Simulation summary

Compound; Space group; System; Theory; Remark; Result
Mg-Ti co-doped h-BN-like Al0.67Sc0.33N (2.08% Mg, 2.08% Ti of cation sites), constrained to be planar; -; σ = 0, single SQS configuration, Al30Sc16TiMgN48; PBEsol; not checked against measurements; "a-axis lattice parameter 3.443 angstrom; unit-cell dimension along the c axis 4.273 angstrom"
Ru(0001), with a full layer of H in fcc hollows; -; "C atom (in C6H18N3Sn; bonded to 3 H and N; one of 6 alike) of reacted Sn(NMe2)4 (split into C6H18N3Sn (on Ru) and C2H7N (with H from the slab, with no bond to the surface)), coverage 0.99 per nm²"; r2SCAN+rVV10; other products may be lower; "minimum bond distance r_min(C–H) 1.09 angstrom; maximum C–H bond length 1.10 angstrom; d_C-N 1.44 angstrom; Δz above the uppermost heavy atom of the adsorbate-free surface 5.5 angstrom"
aluminum grain-boundary diffusion along the CSL Σ5 (310)[001] symmetric tilt boundary in face-centred cubic copper; -; -; r2SCAN; this method missed its lab check; "Em of the Al–vacancy complex on Cu sites, ∥ [001] 0.64 eV; Em of the Al–vacancy complex on Cu sites, ∥ [1-30] 0.79 eV; Al interstitial(cy) migration barrier along [001] 0.59 eV"
the gas-phase abstraction NbF5 + CH3 → NbF4 + CH3F; -; -; transition-state theory with Eckart tunneling on CCSD(T)//ωB97X-D3(BJ); "not checked against measurements; its basis overbinds saddles with such heavy atoms, so the barrier is probably too low"; "log10 of the high-pressure-limit rate constant (cm³ molecule⁻¹ s⁻¹) at 100 °C -30.1; log10 of the high-pressure-limit rate constant (cm³ molecule⁻¹ s⁻¹) at 200 °C -26.4; log10 of the high-pressure-limit rate constant (cm³ molecule⁻¹ s⁻¹) at 300 °C -24.0; log10 of the high-pressure-limit rate constant (cm³ molecule⁻¹ s⁻¹) at 400 °C -22.2"
a-InGaO (In:Ga = 1:1); -; "O atom (bonded to 1 In and 2 Ga; 3.41 Å from the defect) at an O vacancy (charge +2; the missing O was bonded to 1 In and 2 Ga; nearest metals Ga at 2.3 Å, Ga at 2.3 Å, Ga at 2.6 Å, Ga at 2.8 Å and In at 3.1 Å)"; HSE06 on r2SCAN geometries; "such values missed their lab check; a learned potential made the glass"; ¹⁷O C_Q 2.58 MHz
4H-SiC; P63mc; Si on C's site next to interstitial F, 4H polytype, charge +1, Cs symmetry, atom: the defect's F, with 2 Si as neighbours; r2SCAN; -; Si–F–Si bond angle 136 deg
H-covered InP(001)-2×2; -; reaction InCH3(g) + H* → InH(CH3)* (insertion in a surface bond) at a surface P atom, one H on each dimer, 1.39 nm² cell; transition-state theory on r2SCAN+rVV10; "not checked against measurements; a lower path may exist"; "log10(rate/s⁻¹) per free site from the gas at 1 Torr, 400 °C 3.7; log10(rate/s⁻¹) per free site from the gas at 1 Torr, 550 °C 3.7; log10(rate/s⁻¹) per free site from the gas at 1 Torr, 700 °C 3.6; lg(k/s⁻¹), adsorbed state → TS, at 400 °C 8.5; lg(k/s⁻¹), adsorbed state → TS, at 550 °C 9.5; lg(k/s⁻¹), adsorbed state → TS, at 700 °C 10.1"
a 4-atom Mo cluster on hydroxylated α-Al2O3(0001), with 15.3 bridging OH per nm²; -; lowest form found, unreacted with the surface; r2SCAN+rVV10; "this method missed its lab check; rests on an intact structure that is metastable against reacting with the surface"; "energy gain per atom on clustering of isolated adatoms (positive if clustering is favorable) 1.95 eV; ΔE for detaching one adatom to infinite separation on the surface 3.10 eV"
MgO; Fm-3m, No. 225; complex of oxygen-site nitrogen and oxygen-site fluorine, charge-state-specific ground-state geometry; r2SCAN; not checked against measurements; "Ω_rel at q = 0 5.3 Å^3; biaxial strain coefficient of the defect formation energy ((001) plane, tensile positive), lowest value over all orientations, charge state 0 -79 meV/%; largest (most positive or least negative) strain derivative of the formation energy among defect orientations, (001) biaxial tension, q = 0 -70 meV/%; dE_f/dε for uniaxial stress ∥ [110] (ε > 0 in tension, q = 0, min. over orientations) -37 meV/%; strain derivative of the defect formation energy for uniaxial stress along [110] (tensile strain positive), charge state 0, maximum over defect orientations -32 meV/%"
hexagonal La2O3; P-3m1, No. 164; lanthanum-site antimony, chemical potentials referenced to the elemental phases; r2SCAN with HSE06 band edges; not checked against measurements; "formation energy (EF = Eg/2) 5.94 eV; preferred defect charge q with the electron chemical potential at mid-gap 0.00 e"
amorphous HfO2 with 6.7 F per nm²; -; reaction MoF6 → MoF5* + F* (with one of the surface's O pulled off it and onto the Mo in the product's settled form), 1.19 nm² cell; r2SCAN+rVV10; "this method missed its lab check on barriers; one patch of a glass that a learned potential made; the slab has a lower form"; ΔETS (vs. separated reactants) -1.59 eV
reaction Ir(C2H4)2(Cp)* + H* → Ir(C2H4)2* + CpH* on Si-terminated IrSi(011) (axes b < a < c); -; -; harmonic transition-state theory on rev-vdW-DF2; "this method missed its lab check on barriers; an adsorbed state has a lower form, perhaps behind a barrier; the path may rise further; only an estimate, as no saddle converged"; "log10 of the forward rate constant in site⁻¹ s⁻¹ at 200 °C and unit coverages 1.8; log10 of the forward rate constant in site⁻¹ s⁻¹ at 300 °C and unit coverages 3.9; log10 of the forward rate constant in site⁻¹ s⁻¹ at 400 °C and unit coverages 5.4"